DFT results

## Si_2Ge≡Ge• dangling bond with added O, near the SiO$_2$/relaxed Si$_{0.5}$Ge$_{0.5}$(001) interface, 0.9 Å deep in Si$_{0.5}$Ge$_{0.5}$, measured from interface 1
r2SCAN results
remark: one site in one model; the site was built around H, so may be tight; a lower structure may be missing; the passivant also bonds to other atoms; its rebonding leaves an atom further out short of a bond; not checked against measurements
passivation reaction energy E$_r$ (products minus reactants) using O$_2$ molecules as the reference, with the Fermi level halfway between the Si$_{0.5}$Ge$_{0.5}$ band edges: -3.32 eV
passivation reaction energy (negative if exothermic) from H2O, releasing H2 (Fermi level at mid-gap of Si0.5Ge0.5): -0.84 eV

## SiO2 on Si(001) (model 3), Si dangling bond (backed by three Si, a centre of the Pb family) with added O near the interface, 0.9 Å into the Si from interface 1
HSE06 results
remark: one site in one model; the site was built around H, so may be tight; a lower structure may be missing; the passivant also bonds to other atoms; includes a wider rearrangement of the stack; its rebonding leaves an atom further out short of a bond; not checked against measurements
ΔE$_{pass}$ (molecular O$_2$ reference, E$_F$ at Si midgap, negative if exothermic): -4.67 eV
H$_2$O-based passivation reaction energy with H$_2$ by-product (negative if exothermic), Fermi energy at mid-gap of silicon: -2.05 eV

## nitrogen vacancy with an added oxygen atom near the interface of Si$_3$N$_4$ deposited on the polar faces of GaN, 3.9 Å deep in GaN, interface 1, Ga-face (0001) GaN/Si$_3$N$_4$
HISS results
remark: one site in one model; not checked against measurements
passivation reaction energy E$_r$ (products minus reactants) using O$_2$ molecules as the reference, with the Fermi level halfway between the GaN band edges: -5.56 eV
passivation reaction energy (negative if exothermic) from H2O, releasing H2 (Fermi level at mid-gap of GaN): -2.80 eV